First-principles data

[ωB97X-D3(BJ)] reactant complex of the gas-phase ligand exchange Ni(tmeda)Cl2 + AlI3 → Ni(tmeda)ClI + AlClI2, triplet; tmeda: tetramethylethylenediamine: Ni-Cl bond length (bond that breaks during the reaction) = 2.34 angstrom, Mayer bond order of the reaction's scissile Ni–Cl bond = 0.56, Al-I bond length (bond that breaks during the reaction) = 2.51 angstrom, Mayer bond order of the reaction's scissile Al–I bond = 1.01, Ni–I distance (bond formed in the reaction) = 4.88 angstrom, Ni-I Mayer bond order (bond formed by the reaction) = 0.00
[ωB97X-D3(BJ)] bound product complex of Ni(acac)2 reacting with SiCl₄ in the gas phase to Ni(acac)Cl and SiCl₃OC(CH₃)(CHC(CH₃)(O)), triplet; acac: acetylacetonate: d(Ni–Cl) of the additional bond between the reactants = 2.38 angstrom, bond order (Mayer) of the additional Ni···Cl bonding interaction between the reactants = 0.45, overall charge on the first reactant's atoms by Hirshfeld (stockholder) partitioning = 0.30 e, α minus β electron population on the first reactant's atoms = 1.87